DFT results

tetragonal Al$_{3}$As$_{2}$Sb [I$\bar{4}$m2, #119], +1.5% uniaxial strain along [001] / r²SCAN / lattice constant a 4.116 angstrom / length of lattice vector c 17.77 angstrom / crystallographic density D$_{x}$ 3.889 g/cm³ / average nearest-neighbor distance ⟨d$_{NN}$⟩ 2.514 angstrom / shortest Sb nearest-neighbour distance 2.629 angstrom / maximum first-shell Sb–neighbour separation r$_{max}$ 2.629 angstrom
MgCdZnO3 [P3m1] / GGA-PBEsol / lattice constant a 3.343 angstrom / length of lattice vector c 16.34 angstrom / crystallographic density D$_{x}$ 5.251 g/cm³ / average nearest-neighbor distance ⟨d$_{NN}$⟩ 2.012 angstrom